First-principles data

| compound | symmetry | method | remark | energy of mixing from Sc6Zn5Si and Lu6Zn5Si in the Cmmm structure [meV/atom] |
|---|---|---|---|---|
| Lu₄Sc₂SiZn₅ | Cm, monoclinic | vdW-DF-cx | doubtful: it includes the strain energy of another functional's geometry | 2.516 |